HSE06 run on α-Al2O3 [R-3c], Ag on Al's site, charge +1, spin 1/2, about C1 symmetry, nucleus: Al with 6 O at 1.82 to 1.99 Å, 2.85 Å from the atom with the most spin (remark: the isotropic part lacks core polarization) finished: principal ²⁷Al hyperfine value (smallest in size) = -6.34 MHz, principal ²⁷Al hyperfine value (middle in size) = -7.23 MHz, principal ²⁷Al hyperfine value (largest in size) = -7.94 MHz